Simulation summary

* P hopping along Ge(for Si¹⁺)-O-Si⁴⁺ at a Si(111)/SiO2 interface, model A (across 35: Si-O-Si 151°): HSE06 (CP2K, on relaxed structures, mesh: 1, spin orbit: False) ΔE$_f$ referenced to the same atom in the Si crystal 1.49 eV
* Σ13(510) GB of Cu (V_Cu at the loosely packed site, S_Cu at the tightly packed site): LDA (CP2K, on a learned potential's structure, grid ry: 600, mesh ang: 28, transmission mesh ang: 130) area-specific resistance (ASR) 0.482 fΩ m²
* As for Ge in plane 1 (site 2, with 2 Ge and 2 Si as neighbours) at a contact of amorphous Ti0.50(Si,Ge)0.50 on Si0.5Ge0.5, sample 7: r²SCAN (VASP, relaxed, k points: 4) ΔE$_{seg}$ (bulk reference) -0.61 eV, electron injection barrier shift -0.390 eV, volume increase due to the dopant -0.349 Å3
* Ge hopping along O-Si⁴⁺-O in amorphous SiO2 with an oxygen vacancy (around 13: Si-O-Si 120° and 151°): HSE06 hop reaction energy (E$_{FS}$ − E$_{IS}$) -0.330 eV
* Sb for Si in plane 3 (site 1, with 4 Si as neighbours) at a contact of amorphous Mo0.33Si0.67 on Si, sample 2: r²SCAN (our DFT code, on VASP's structure, spin orbit: False) ΔE$_{seg}$ (bulk reference) -0.58 eV, electron injection barrier shift -0.476 eV
* Sb impurity occupying Si site 1 in the amorphous Ti$_{0.50}$Si$_{0.50}$ contact film on Si (sample 10, neighbouring atoms: 1 Ti and 3 Si): HSE06 (VASP, unrelaxed, k points: 2, spin orbit: False) ΔE$_{seg}$ (bulk reference) -0.86 eV, electron injection barrier shift -0.280 eV
* isolated F$_3$Si–OCF$_3$ molecule: r²SCAN-D4 (PySCF, basis: jun-cc-pV(Q+d)Z) net energy change for the reaction with atomic F -1.378 eV
* B_i in the a-Ti$_{0.33}$(Si,Ge)0.67 layer of a contact to Si$_{0.5}$Ge$_{0.5}$ (site 2, coordination shell of 1 Ti, sample #4): HSE06 (VASP, unrelaxed) ΔE$_{seg}$ (bulk reference) -0.53 eV, electron injection barrier shift 0.059 eV